Computed values

We ran RPBE on the (110) Rh2Pd6ZnIn7 surface (space group Fd-3m, no. 227) and found that its DFT (RPBE) adsorption energy for S* is -0.89 eV.